{"formula": "monoclinic SnF2 (stannous fluoride)", "sg": "#15", "xc": "the Bethe-Salpeter equation (on r2SCAN's bands)", "Eb^BSE (lowest singlet exciton) [eV]": 0.731, "E(first bright exciton) − E(S1) [meV]": 0.000, "energy spacing from the lowest singlet exciton (S1) to the first nondark one [meV]": 0.000, "total oscillator strength of the lowest bright exciton [per nm³]": 5.78, "lowest bright exciton oscillator strength for optimally polarised light [per nm³]": 17.4, "E(S1) − E(T1) [meV]": 855.6}
{"formula": "tetragonal ZnPt(CN)4 (zinc tetracyanoplatinate)", "sg": "#132", "xc": "the Bethe-Salpeter equation (on r2SCAN's bands)", "Eb^BSE (lowest singlet exciton) [eV]": 2.164, "E(first bright exciton) − E(S1) [meV]": 0.000, "energy spacing from the lowest singlet exciton (S1) to the first nondark one [meV]": 0.000, "total oscillator strength of the lowest bright exciton [per nm³]": 0.81, "lowest bright exciton oscillator strength for optimally polarised light [per nm³]": 1.2, "E(S1) − E(T1) [meV]": 726.6}
{"formula": "monoclinic F2OSn2", "sg": "#12", "xc": "the Bethe-Salpeter equation (on r2SCAN's bands)", "Eb^BSE (lowest singlet exciton) [eV]": 0.352, "E(first bright exciton) − E(S1) [meV]": 0.000, "energy spacing from the lowest singlet exciton (S1) to the first nondark one [meV]": 0.000, "total oscillator strength of the lowest bright exciton [per nm³]": 2.24, "lowest bright exciton oscillator strength for optimally polarised light [per nm³]": 6.7, "E(S1) − E(T1) [meV]": 426.4}
{"formula": "triclinic Be2Cl6CsNa", "sg": "#1", "case": "gap: G0W0", "xc": "the Bethe-Salpeter equation (on r2SCAN's bands)", "Eb^BSE (lowest singlet exciton) [eV]": 1.055, "E(first bright exciton) − E(S1) [meV]": 0.000, "energy spacing from the lowest singlet exciton (S1) to the first nondark one [meV]": 0.000, "total oscillator strength of the lowest bright exciton [per nm³]": 0.91, "lowest bright exciton oscillator strength for optimally polarised light [per nm³]": 2.7, "E(S1) − E(T1) [meV]": 213.1}
{"formula": "rocksalt barium oxide", "sg": "#225", "case": "gap: HSE06", "experiment": "exciton binding energy 56 meV", "xc": "the Bethe-Salpeter equation (on r2SCAN's bands)", "Eb^BSE (lowest singlet exciton) [eV]": 0.354, "E(first bright exciton) − E(S1) [meV]": 202, "energy spacing from the lowest singlet exciton (S1) to the first nondark one [meV]": 202, "E(S1) − E(T1) [meV]": 19.7}
{"formula": "tetragonal Ba3S5Ti", "sg": "#140", "xc": "the Bethe-Salpeter equation (on r2SCAN's bands)", "Eb^BSE (lowest singlet exciton) [eV]": 0.243, "energy spacing from the lowest singlet exciton (S1) to the first nondark one [meV]": 175}
{"formula": "orthorhombic BPS4 (boron thiophosphate)", "sg": "#23", "xc": "the Bethe-Salpeter equation (on r2SCAN's bands)", "Eb^BSE (lowest singlet exciton) [eV]": 0.736, "E(S1) − E(T1) [meV]": 234.5}
{"formula": "monoclinic NaO2Sc", "sg": "#15", "case": "gap: G0W0", "xc": "the Bethe-Salpeter equation (on r2SCAN's bands)", "Eb^BSE (lowest singlet exciton) [eV]": 0.786, "energy spacing from the lowest singlet exciton (S1) to the first nondark one [meV]": 168, "E(S1) − E(T1) [meV]": 29.5}
{"formula": "trigonal Ba3O9SrTa2", "sg": "#164", "case": "gap: G0W0", "xc": "the Bethe-Salpeter equation (on r2SCAN's bands)", "Eb^BSE (lowest singlet exciton) [eV]": 0.864, "energy spacing from the lowest singlet exciton (S1) to the first nondark one [meV]": 126, "E(S1) − E(T1) [meV]": 151.1}
{"formula": "CsRb2H2(BH4)", "sg": "P3m1", "xc": "the Bethe-Salpeter equation (on r2SCAN's bands)", "Eb^BSE (lowest singlet exciton) [eV]": 1.168, "E(first bright exciton) − E(S1) [meV]": 0.000, "total oscillator strength of the lowest bright exciton [per nm³]": 2.41, "lowest bright exciton oscillator strength for optimally polarised light [per nm³]": 3.6, "E(S1) − E(T1) [meV]": 335.9}
{"formula": "Sb2O3", "sg": "Pnma", "xc": "the Bethe-Salpeter equation (on r2SCAN's bands)", "Eb^BSE (lowest singlet exciton) [eV]": 0.416, "E(first bright exciton) − E(S1) [meV]": 43, "energy spacing from the lowest singlet exciton (S1) to the first nondark one [meV]": 43, "total oscillator strength of the lowest bright exciton [per nm³]": 0.68, "lowest bright exciton oscillator strength for optimally polarised light [per nm³]": 2.0}
{"formula": "tetragonal CaWO4 (calcium tungstate)", "sg": "#88", "xc": "the Bethe-Salpeter equation (on r2SCAN's bands)", "Eb^BSE (lowest singlet exciton) [eV]": 1.542, "E(first bright exciton) − E(S1) [meV]": 324, "total oscillator strength of the lowest bright exciton [per nm³]": 0.32, "E(S1) − E(T1) [meV]": 249.5}
{"formula": "orthorhombic BaNb2O6 (barium metaniobate)", "sg": "#60", "case": "gap: G0W0", "xc": "the Bethe-Salpeter equation (on r2SCAN's bands)", "Eb^BSE (lowest singlet exciton) [eV]": 1.071, "E(first bright exciton) − E(S1) [meV]": 131, "energy spacing from the lowest singlet exciton (S1) to the first nondark one [meV]": 131, "E(S1) − E(T1) [meV]": 96.6}
{"formula": "trigonal NaO6TeV", "sg": "#143", "xc": "the Bethe-Salpeter equation (on r2SCAN's bands)", "Eb^BSE (lowest singlet exciton) [eV]": 0.987, "E(first bright exciton) − E(S1) [meV]": 0.000, "total oscillator strength of the lowest bright exciton [per nm³]": 0.20, "E(S1) − E(T1) [meV]": 327.5}
{"formula": "tetragonal Na3SbS4", "sg": "P-421c", "case": "gap: HSE06", "xc": "the Bethe-Salpeter equation (on r2SCAN's bands)", "Eb^BSE (lowest singlet exciton) [eV]": 0.595, "E(S1) − E(T1) [meV]": 276.1}
{"formula": "cotunnite-type stannous chloride", "sg": "#62", "xc": "the Bethe-Salpeter equation (on r2SCAN's bands)", "Eb^BSE (lowest singlet exciton) [eV]": 0.334, "E(first bright exciton) − E(S1) [meV]": 0.000, "total oscillator strength of the lowest bright exciton [per nm³]": 0.29, "lowest bright exciton oscillator strength for optimally polarised light [per nm³]": 0.9, "E(S1) − E(T1) [meV]": 276.0}
{"formula": "Cs2O2", "sg": "Immm", "xc": "the Bethe-Salpeter equation (on r2SCAN's bands)", "Eb^BSE (lowest singlet exciton) [eV]": 0.865, "E(first bright exciton) − E(S1) [meV]": 0.000, "total oscillator strength of the lowest bright exciton [per nm³]": 0.18, "lowest bright exciton oscillator strength for optimally polarised light [per nm³]": 0.5, "E(S1) − E(T1) [meV]": 704.9}
{"formula": "triclinic Br11Ge4Li3", "sg": "#2", "xc": "the Bethe-Salpeter equation (on r2SCAN's bands)", "Eb^BSE (lowest singlet exciton) [eV]": 0.456, "E(first bright exciton) − E(S1) [meV]": 0.000, "energy spacing from the lowest singlet exciton (S1) to the first nondark one [meV]": 0.000, "total oscillator strength of the lowest bright exciton [per nm³]": 1.52, "lowest bright exciton oscillator strength for optimally polarised light [per nm³]": 4.6, "E(S1) − E(T1) [meV]": 384.6}
{"formula": "CsBH4", "sg": "P4/nmm", "xc": "the Bethe-Salpeter equation (on r2SCAN's bands)", "Eb^BSE (lowest singlet exciton) [eV]": 1.269, "E(first bright exciton) − E(S1) [meV]": 212, "total oscillator strength of the lowest bright exciton [per nm³]": 20.35}
{"formula": "K2Si2O5", "sg": "P63", "case": "gap: G0W0", "xc": "the Bethe-Salpeter equation (on r2SCAN's bands)", "Eb^BSE (lowest singlet exciton) [eV]": 1.230, "E(first bright exciton) − E(S1) [meV]": 3, "energy spacing from the lowest singlet exciton (S1) to the first nondark one [meV]": 3, "total oscillator strength of the lowest bright exciton [per nm³]": 0.93, "lowest bright exciton oscillator strength for optimally polarised light [per nm³]": 1.4, "E(S1) − E(T1) [meV]": 155.8}
{"formula": "triclinic Ag2F12InSc", "sg": "#2", "xc": "the Bethe-Salpeter equation (on r2SCAN's bands)", "Eb^BSE (lowest singlet exciton) [eV]": 1.629, "energy spacing from the lowest singlet (S1) to the first bright excitonic state [meV]": 606, "total oscillator strength of the lowest bright exciton [per nm³]": 0.83, "lowest bright exciton oscillator strength for optimally polarised light [per nm³]": 2.5, "E(S1) − E(T1) [meV]": 522.5}
{"formula": "cubic elpasolite Cl6Cs2InK", "xc": "the Bethe-Salpeter equation (on r2SCAN's bands)", "Eb^BSE (lowest singlet exciton) [eV]": 1.527, "energy spacing from the lowest singlet (S1) to the first bright excitonic state [meV]": 424, "total oscillator strength of the lowest bright exciton [per nm³]": 1.47, "lowest bright exciton oscillator strength for optimally polarised light [per nm³]": 1.5, "E(S1) − E(T1) [meV]": 208.9}
{"formula": "orthorhombic CrO3 (chromium trioxide)", "sg": "#40", "xc": "the Bethe-Salpeter equation (on r2SCAN's bands)", "Eb^BSE (lowest singlet exciton) [eV]": 1.666, "E(first bright exciton) − E(S1) [meV]": 0.000, "energy spacing from the lowest singlet exciton (S1) to the first nondark one [meV]": 0.000, "total oscillator strength of the lowest bright exciton [per nm³]": 0.18, "lowest bright exciton oscillator strength for optimally polarised light [per nm³]": 0.5, "E(S1) − E(T1) [meV]": 529.0}
{"formula": "K3VO4", "sg": "I-43m", "case": "gap: G0W0", "xc": "the Bethe-Salpeter equation (on r2SCAN's bands)", "Eb^BSE (lowest singlet exciton) [eV]": 2.743, "energy spacing from the lowest singlet (S1) to the first bright excitonic state [meV]": 286, "total oscillator strength of the lowest bright exciton [per nm³]": 0.98, "lowest bright exciton oscillator strength for optimally polarised light [per nm³]": 1.0, "E(S1) − E(T1) [meV]": 372.5}